compound & space group & case & theory & remark & transverse speed of sound in a polycrystal [km/s] & elastic Debye temperature [K] \\
\hline
LiCoIrSi & No. 216 & (1,1) superlattice & LDA & - & 3.319 & 497.6 \\
MnCuCo4Sn2 & No. 123 & (1,1) superlattice & r2SCAN & doubtful: it relaxed to a cell whose proportions differ from the given one's by over 8% & 2.857 & 399.9 \\
PdCuTe2Se2 & No. 10 & (1,1) superlattice & PBEsol & - & 1.907 & 230.9 \\
Cr3Mo3Ge2 & R32 & 1 + 1 superlattice & PBEsol & - & 3.728 & 522.6 \\
Zn2Cd2SeTe3 & No. 160 & (2,2) superlattice & PBEsol & - & 1.770 & 191.3 \\
Ti2Co4CuRh & No. 123 & (1,1) superlattice & r2SCAN & doubtful & 3.314 & 477.8 \\
CoPdB2 & No. 26 & (1,1) superlattice & r2SCAN & - & 3.222 & 516.0 \\
Cu3FeS4 & No. 215 & - & r2SCAN & - & 2.372 & 295.2 \\
AlGaN2 & No. 156 & (3,3) superlattice & PBEsol & - & 4.889 & 729.1 \\
Rb2Zn2AsP & No. 187 & (1,1) superlattice & optB88-vdW & - & 2.427 & 263.4 \\
MoWSiGe3 & No. 38 & (1,1) superlattice & HSE06 & - & 4.189 & 562.7 \\
MnCo2Sn & No. 123 & - & PBEsol & - & 3.047 & 431.7 \\